Simulation summary

ScGa₃Al₂ in Cmmm | r²SCAN | electrons per atom (filled shells, Sc 3d) 2.1 | band centre from the Fermi level (filled shells, Sc 3d) -2.31 eV | electrons per atom (filled shells, Ga 4s) 1.1 | band centre from the Fermi level (filled shells, Ga 4s) -6.28 eV | electrons per atom (filled shells, Ga 4p) 2.1 | band centre from the Fermi level (filled shells, Ga 4p) -4.04 eV
Ca₃UO₆ (tricalcium uranate) in P2₁/c | r²SCAN | electrons per atom (filled shells, U 6d) 1.8 | band centre from the valence band top (filled shells, U 6d) -3.01 eV | electrons per atom (filled shells, U 5f) 2.5 | band centre from the valence band top (filled shells, U 5f) -1.66 eV | electrons per atom (filled shells, O 2p) 4.9 | band centre from the valence band top (filled shells, O 2p) -1.75 eV
La₂Pt₃Ga₆ in P6̄2m | r²SCAN | electrons per atom (filled shells, La 5d) 2.0 | band centre from the Fermi level (filled shells, La 5d) -2.69 eV | electrons per atom (filled shells, La 4f) 0.2 | band centre from the Fermi level (filled shells, La 4f) -1.94 eV | electrons per atom (filled shells, Pt 5d) 8.9 | band centre from the Fermi level (filled shells, Pt 5d) -3.57 eV
Na₂HPO₄ (disodium phosphate) in P2₁/c | r²SCAN | electrons per atom (filled shells, H 1s) 0.4 | band centre from the valence band top (filled shells, H 1s) -7.35 eV | electrons per atom (filled shells, P 3p) 1.1 | band centre from the valence band top (filled shells, P 3p) -4.53 eV | electrons per atom (filled shells, O 2p) 5.1 | band centre from the valence band top (filled shells, O 2p) -2.39 eV
Sr₂PtZn₄Ga₃ in P4̄m2 | r²SCAN | electrons per atom (filled shells, Pt 5d) 9.3 | band centre from the Fermi level (filled shells, Pt 5d) -3.04 eV | electrons per atom (filled shells, Zn 3d) 10 | band centre from the Fermi level (filled shells, Zn 3d) -7.43 eV | electrons per atom (filled shells, Ga 4s) 1.6 | band centre from the Fermi level (filled shells, Ga 4s) -6.33 eV
Ce₃Pb₂Sn₅ in Cmmm | r²SCAN | electrons per atom (filled shells, Ce 5d) 2.3 | band centre from the Fermi level (filled shells, Ce 5d) -2.36 eV | electrons per atom (filled shells, Ce 4f) 1.2 | band centre from the Fermi level (filled shells, Ce 4f) -0.39 eV | electrons per atom (filled shells, Pb 6s) 1.6 | band centre from the Fermi level (filled shells, Pb 6s) -8.55 eV
CaPdAuGe in P4/nmm | r²SCAN | electrons per atom (filled shells, Pd 4d) 9.3 | band centre from the Fermi level (filled shells, Pd 4d) -3.82 eV | electrons per atom (filled shells, Au 5d) 9.8 | band centre from the Fermi level (filled shells, Au 5d) -4.40 eV | electrons per atom (filled shells, Ge 4s) 1.6 | band centre from the Fermi level (filled shells, Ge 4s) -8.99 eV
ScMg₂Pt₉ in P4/mmm | r²SCAN | electrons per atom (filled shells, Sc 3d) 1.9 | band centre from the Fermi level (filled shells, Sc 3d) -3.10 eV | electrons per atom (filled shells, Pt 5d) 9.0 | band centre from the Fermi level (filled shells, Pt 5d) -3.33 eV
Cu₂CdSnSe₂S₂ in Fmm2 | r²SCAN | electrons per atom (filled shells, Sn 5p) 2.0 | electrons per atom (filled shells, Se 4p) 4.8 | band centre from the valence band top (filled shells, Se 4p) -3.52 eV | electrons per atom (filled shells, S 3p) 4.9 | band centre from the valence band top (filled shells, S 3p) -4.04 eV
Cs₃(NH₃)₄F₃ in I4̄3d | r²SCAN | electrons per atom (filled shells, F 2p) 5.8 | band centre from the valence band top (filled shells, F 2p) -1.27 eV
Rb₂YNpTe₄ in P2/m | r²SCAN+rVV10 | electrons per atom (filled shells, Te 5s) 1.7 | band centre from the valence band top (filled shells, Te 5s) -10.43 eV | electrons per atom (filled shells, Te 5p) 4.8 | band centre from the valence band top (filled shells, Te 5p) -2.08 eV
ScMg₂ZrCu₂Au₂ in P4̄m2 | r²SCAN | electrons per atom (filled shells, Au 5d) 9.6 | band centre from the Fermi level (filled shells, Au 5d) -5.34 eV
CuZnPtO₄ in Imma | r²SCAN+U | electrons per atom (filled shells, Cu 3d) 9.2 | band centre from the valence band top (filled shells, Cu 3d) -3.57 eV | electrons per atom (filled shells, Zn 3d) 9.9 | band centre from the valence band top (filled shells, Zn 3d) -5.41 eV | electrons per atom (filled shells, Pt 5d) 7.6 | band centre from the valence band top (filled shells, Pt 5d) -3.86 eV
V₄SbS₈ in F4̄3m | r²SCAN | electrons per atom (filled shells, V 3d) 3.7 | band centre from the Fermi level (filled shells, V 3d) -2.32 eV | electrons per atom (filled shells, Sb 5s) 1.7 | band centre from the Fermi level (filled shells, Sb 5s) -9.66 eV | electrons per atom (filled shells, Sb 5p) 2.4 | electrons per atom (filled shells, S 3p) 4.6
CuCo2Cl6 in C2/c | r²SCAN+U+rVV10 | electrons per atom (filled shells, Cu 3d) 9.3 | band centre from the valence band top (filled shells, Cu 3d) -1.92 eV | electrons per atom (filled shells, Co 3d) 7.2 | band centre from the valence band top (filled shells, Co 3d) -3.05 eV | electrons per atom (filled shells, Cl 3p) 5.6 | band centre from the valence band top (filled shells, Cl 3p) -2.19 eV
scheelite-type yttrium orthovanadate | r²SCAN | electrons per atom (filled shells, Y 4d) 1.1 | band centre from the valence band top (filled shells, Y 4d) -3.01 eV | electrons per atom (filled shells, V 3d) 2.9 | band centre from the valence band top (filled shells, V 3d) -3.33 eV | electrons per atom (filled shells, O 2p) 4.8 | band centre from the valence band top (filled shells, O 2p) -2.24 eV
LaSe₂ (lanthanum diselenide) in I4/mmm | r²SCAN+rVV10 | electrons per atom (filled shells, La 5d) 1.8 | electrons per atom (filled shells, La 4f) 0.2 | band centre from the Fermi level (filled shells, La 4f) -2.19 eV | electrons per atom (filled shells, Se 4p) 4.4 | band centre from the Fermi level (filled shells, Se 4p) -2.99 eV
SrLaY2Co in P4/mmm | r²SCAN | electrons per atom (filled shells, La 5d) 2.7 | band centre from the Fermi level (filled shells, La 5d) -1.44 eV | electrons per atom (filled shells, La 4f) 0.2 | band centre from the Fermi level (filled shells, La 4f) -1.14 eV | electrons per atom (filled shells, Y 4d) 1.9 | band centre from the Fermi level (filled shells, Y 4d) -1.31 eV
InNbTeO₅(TeO₃) in Pca2₁ | r²SCAN | electrons per atom (filled shells, Te 5s) 1.4 | band centre from the valence band top (filled shells, Te 5s) -8.46 eV | electrons per atom (filled shells, Te 5p) 1.8 | band centre from the valence band top (filled shells, Te 5p) -4.63 eV | electrons per atom (filled shells, O 2p) 4.9 | band centre from the valence band top (filled shells, O 2p) -2.95 eV
Na₃Bi₂SbTe₆ in C2/m | r²SCAN+rVV10 | electrons per atom (filled shells, Te 5s) 1.8 | band centre from the valence band top (filled shells, Te 5s) -10.41 eV | electrons per atom (filled shells, Te 5p) 4.6 | band centre from the valence band top (filled shells, Te 5p) -1.85 eV
Ti5Fe4Ag in P4/mmm | r²SCAN | electrons per atom (filled shells, Ti 3d) 2.9 | band centre from the Fermi level (filled shells, Ti 3d) -2.07 eV | electrons per atom (filled shells, Fe 3d) 6.9 | band centre from the Fermi level (filled shells, Fe 3d) -1.99 eV | electrons per atom (filled shells, Ag 4d) 9.7 | band centre from the Fermi level (filled shells, Ag 4d) -5.45 eV
La₂YFeBi in P4/mmm | r²SCAN+rVV10 | electrons per atom (filled shells, Fe 3d) 7.0 | band centre from the Fermi level (filled shells, Fe 3d) -1.75 eV | electrons per atom (filled shells, Bi 6s) 1.7 | band centre from the Fermi level (filled shells, Bi 6s) -10.98 eV | electrons per atom (filled shells, Bi 6p) 3.8 | band centre from the Fermi level (filled shells, Bi 6p) -2.61 eV
Ba₃Pt₂ScO₉ in P3̄m1 | r²SCAN | electrons per atom (filled shells, Ba 5p) 5.9 | band centre from the Fermi level (filled shells, Ba 5p) -10.94 eV | electrons per atom (filled shells, Pt 5d) 7.5 | band centre from the Fermi level (filled shells, Pt 5d) -4.44 eV | electrons per atom (filled shells, Sc 3d) 1.3 | band centre from the Fermi level (filled shells, Sc 3d) -3.47 eV
NaCl₂F₈ in C2/c | r²SCAN | electrons per atom (filled shells, Cl 3p) 3.2 | band centre from the valence band top (filled shells, Cl 3p) -5.61 eV | electrons per atom (filled shells, F 2p) 5.3 | band centre from the valence band top (filled shells, F 2p) -2.70 eV